Task: estimate the DFT-r2SCAN result for CsHgBe2F8 (space group C2/m).
Answer: absolute local spin moment on Hg including SOC 0.31 μB

Task: estimate the DFT-r2SCAN result for Cu₃GeS₄ (space group Pmn2₁, no. 31).
Answer: DOS at EF 0.51 per eV per atom

Task: estimate the r²SCAN+rVV10 result for C38H32Cl4Si2 (space group P-1).
Answer: effective electron mass at 3° to the [11̄0] direction 1.0 m₀, effective electron mass at 20° to the [110] direction 1.4 m₀ and effective electron mass along c* 39 m₀

Task: estimate the r²SCAN+rVV10 result for CeO₄Rb₅ (space group Cmmm, no. 65).
Answer: per-atom electron population of the occupied Rb(4p) states 5.9, occupied Rb 4p band centre relative to EF -12.46 eV, per-atom electron population of the occupied Ce(5d) states 1.5, occupied Ce 5d band centre relative to EF -3.36 eV, per-atom electron population of the occupied Ce(4f) states 0.9 and occupied Ce 4f band centre relative to EF -2.34 eV

Q: What does DFT-r2SCAN give for AuGdIn (space group P6̄2m, no. 189)?
A: The N(EF) with SOC is 0.36 per eV per atom.

Q: What does r²SCAN+rVV10 give for orthorhombic barium chloride?
A: The average Bader volume per Ba atom is 25.8 Å^3 and the average Bader volume per Cl atom is 30.5 Å^3.

Q: What does r²SCAN+rVV10 give for C₁₅H₉ClO₂ (space group P1̄, no. 2)?
A: The effective mass of holes at 20° to the ab-plane normal is 5.3 m₀, the effective mass of holes in a direction inclined at 17° to [110] is 14 m₀ and the effective mass of holes in a direction inclined at 24° to [11̄0] is 28 m₀.

Task: estimate the DFT-r2SCAN result for FeNb₂P (space group P2₁/m, no. 11).
Answer: nearest-neighbour bond length d(Fe–P) 2.30 Å, nearest-neighbour bond length d(Nb–Fe) 2.54 Å and nearest-neighbour bond length d(Nb–P) 2.59 Å